DFT results

[PBEsol + defect scattering theory] VSi2 (P6222), Ge on Si's site (remark: not checked against measurements; only the initial slope, as a whole at.% may add far less): residual resistivity in the dilute limit (averaged over directions) = 1.97 μΩ cm per at.%
[r²SCAN ΔSCF] monoclinic HfO2 (P21/c), interstitial Cu, charge +3, atom: Hf with 7 O at 2.03 to 2.21 Å and 1 Cu at 2.58 Å, 2.6 Å from the defect (remark: such values missed their lab check, which had only other elements; the frozen core may make Hf's shifts 10 to 20% too large): core-level Hf 4f binding-energy shift (relative to the perfect crystal) = 0.70 eV, initial-state part of the Hf 4f shift (relative to the perfect crystal) = 0.74 eV, final-state (screening) part of the Hf 4f shift (relative to the perfect crystal) = -0.04 eV
[HISS] regular Si-O bond near the interface of orthorhombic Hf0.5Zr0.5O2(100) on amorphous SiO2, 0.6 Å into the amorphous SiO2 from interface 1, total charge 0, reaction: among the atoms of Si-O + HF, a step that breaks Hf-O, Hf-O, Si-O, Si-F and O-H and forms Hf-O, Hf-O, Si-F, Si-O and O-H (remark: one path at one site in one model; may include a change elsewhere in the stack; not checked against measurements): energy of the initial state relative to the neutral site alone and HF in the gas = -1.02 eV, energy of the final state relative to the neutral site alone and HF in the gas = 1.06 eV
[scalar-relativistic r²SCAN] isolated neutral Sb–Au atom pair, lowest electronic state found, unrestricted calculation: expectation value of S² (0.4 Å apart) = 2.01, expectation value of S² (0.45 Å apart) = 0.00, expectation value of S² (0.5 Å apart) = 0.00, expectation value of S² (0.6 Å apart) = 2.03, expectation value of S² (0.7 Å apart) = 0.00, expectation value of S² (0.8 Å apart) = 0.00
[RPBE//rev-vdW-DF2] the reaction H2O* + Cl* → HCl* + OH* on Si-terminated PtSi(011) (axes b < a < c) (remark: not checked against measurements): reaction energy (each species adsorbed separately) = 0.29 eV
[r²SCAN] ZrO2:Mg (Pca2₁, 3.12% cation-site substitution, 1.56% of O sites vacant for charge balance), (001) film, -3% biaxial strain, one Zr31MgO63 SQS (remark: not checked against measurements): mean static permittivity (at fixed strain) = 23.7, static permittivity normal to the film (at fixed strain) = 28.0, mean optical permittivity = 4.98, static permittivity along the long axis a (at fixed strain) = 19.8, static permittivity along b (at fixed strain) = 23.5, static permittivity along the polar axis c (at fixed strain) = 28.0
[RPBE on r²SCAN+rVV10 geometries] one Re atom on free-standing pristine monolayer InSe (remark: the same calculation in r2SCAN+rVV10 missed its lab check; a second code binds it more weakly): binding energy (at its deepest site, against the free atom, positive if bound) = 2.84 eV
[rev-vdW-DF2//r²SCAN+rVV10] hydroxylated anatase TiO2(001) with 4.7 μ1-OH per nm², etch step *Ti + *OH + HBr(g) → *Ti-Br + H2O(g) (HBr turning OH into H2O), 1.28 nm² slab cell (remark: not checked against measurements): adsorption energy before reaction (negative if bound) = -0.41 eV, reaction energy (from the separated reactants to the separated products) = 1.13 eV, reaction energy (from the separated reactants to the adsorbed products, before desorption) = -0.51 eV
[rev-vdW-DF2] SiH2N(CH3)2 adsorbed on Si-terminated NiSi2(111): net Bader charge on the adsorbate = -0.24 e, work function change on adsorption (one adsorbate per 1.15 nm²) = -0.83 eV, highest harmonic wavenumber of the adsorbate = 3037 cm-1
[PBEsol on r²SCAN geometries] molybdenum interstitial in amorphous MoN, initially placed in the largest voids and relaxed, averaged over sites (remark: not checked against measurements; a learned potential made the glass): solution energy (against bulk Mo) = 0.02 eV
[r²SCAN+rVV10] TiCl4 adsorbed on fluorinated bixbyite In2O3(111), with 10.1 F per nm², coverage 0.56 per nm², intact (remark: distant slab atoms move, so it may depend on the cell's size; one of several forms of this termination; at best metastable, as a reacted form is lower in r2SCAN+rVV10; a bond of the surface opens): net Bader charge on the adsorbate = 0.09 e, vacuum level shift on adsorption = -0.17 eV
[GGA-PBEsol] ZrSi2 (Cmcm), Al-on-Si substitution (Al(Si)), Si 4c site with nearest-neighbor Si at 2.39 Å (remark: not checked against measurements): formation energy relative to that of Al's most stable site (extreme Zr-rich limit, where a native defect costs no energy) = 0.30 eV, formation energy relative to that of Al's most stable site (extreme Si-rich limit, where a native defect costs no energy) = 0.75 eV, formation energy relative to that of Al's most stable site (chemical potentials midway between their two extremes) = 0.30 eV
[HSE] w-AlN, bismuth substituting for aluminum: emission width at 300 K (electron capture at charge +1) = 0.60 eV
[r²SCAN] amorphous In-Ga oxide (In:Ga = 2:1), O atom (neighbours In at 2.08 Å (which has 4 O), In at 2.09 Å (6 O), Ga at 2.21 Å (6 O), In at 2.60 Å (7 O); 3.53 Å from the defect) at an O vacancy (charge +1; the missing O was bonded to 2 In and 2 Ga; nearest metals In at 1.8 Å, Ga at 2.0 Å, In at 2.3 Å, Ga at 2.8 Å and Ga at 3.4 Å) (remark: a learned potential made the glass; it may ionize in a larger cell; this form is never the stable one in HSE06): net s spin on the atom (in its PAW sphere) = 0.002 electrons, net p spin on the atom (in its PAW sphere) = 0.041 electrons
[r²SCAN+rVV10//rev-vdW-DF2] *CH3CH(CH3)NC(CH3)NC(CH2)CH2 → *CH3C(CH3)NC(CH3)NC(CH2)CH2 + *H over Cu(111) (remark: the same calculation in rev-vdW-DF2 missed its lab check): activation barrier from the adsorbed reactant = 1.32 eV
[RPBE//rev-vdW-DF2] formation of TiI3* and CH4* from Ti(CH3)I3* and H* on Al-terminated γ-TiAl(110) (remark: this method puts whole depositions too far uphill): reaction energy (each species adsorbed separately) = -0.38 eV
[transition-state theory on optB88-vdW//r²SCAN+rVV10] bare (110) face of molybdenum, reaction MoCl5 → MoCl4* + Cl* at a full inhibitor layer of 3-hexyne (bound by hexyne → C6H9* + ½ H2; 3.3 per nm²), less one molecule per cell,, surface cell area 1.54 nm², p = 10 Pa (remark: not checked against measurements; an unconfirmed saddle; other bonds change too; the product can fall back, so it assumes a further step that takes 1 s; with estimated vibrations): log10 of the net rate per site in s⁻¹, ignoring competing reactions (250 °C) = 3.4, log10 of the net rate per site in s⁻¹, ignoring competing reactions (400 °C) = 2.7, log10 of the net rate per site in s⁻¹, ignoring competing reactions (550 °C) = 2.2
[ωB97M(2)//PBE0-D3(BJ)] gas-phase reaction In(NEt2)3 → In(NEt2)2 + NEt2 (remark: not checked against measurements): bond dissociation enthalpy at 298 K = 240.2 kJ/mol
[HSE] TaZn2 (P6_3/mmc), crystal structure from r2SCAN: ballistic conductance per area (across the (0001) plane) = 0.316 ×10¹⁵ S/m², ballistic conductance per area (across the (10-10) plane) = 0.245 ×10¹⁵ S/m², ballistic conductance per area (across the (11-20) plane) = 0.242 ×10¹⁵ S/m², ballistic conductance per area (across the (10-11) plane) = 0.264 ×10¹⁵ S/m²
[r²SCAN] wurtzite-structure AlN with 8.33% of its cation sites occupied by La, (0001)-oriented film at 0% epitaxial strain, biaxial, one Al44La4N48 special quasirandom structure, uniform switching through the hexagonal layered (h-BN-type) phase (remark: not checked against measurements): switching barrier = 444.3 meV per formula unit, energy of the reversed state relative to the start, with the dopants left in place = 1.0 meV per formula unit, spontaneous polarization (half the charge switched along c) = 127.0 μC/cm²
[scalar-relativistic MP2] isolated neutral He–Ru atom pair, most stable electronic state found, E = 0 for the dissociated atoms (remark: not checked against measurements): interaction energy (0.35 Å apart) = 553.9 eV, interaction energy (0.4 Å apart) = 393.7 eV, interaction energy (0.45 Å apart) = 283.3 eV, interaction energy (0.5 Å apart) = 206.7 eV, interaction energy (0.6 Å apart) = 114.8 eV, interaction energy (0.7 Å apart) = 66.95 eV
[RPBE] a single Ir adatom on Ir(111), unreacted with the surface (remark: the same calculation in r2SCAN+rVV10 missed its lab check): binding energy against the free atom (positive if bound) = 4.72 eV
[rev-vdW-DF2] CH3CC adsorbate on Ru(10-15): shortest bond from adsorbate C to surface Ru = 2.04 Å, longest C-C bond length within the adsorbate = 1.51 Å, C-H bond length within the adsorbate = 1.10 Å
[RPBE ΔSCF on r²SCAN+rVV10 geometries] (111) surface of TiN with a full oxygen overlayer where the next nitrogen layer would lie and hydrogen on every third oxygen atom, surface O atom (bonded to 3 Ti, and to Hf of the adsorbate; level with the adsorbate-free surface's top heavy atom; one of 3 alike) beside the adsorbed product of the step O-H* + HfCl4 → O-HfCl3* + HCl, surface concentration Γ = 1.08 nm⁻² (remark: its lab check passed, but had no case like this; an idealized termination; the product may have lower forms): core-level O 1s binding energy (from the Fermi level, calibrated to one measured line) = 530.57 eV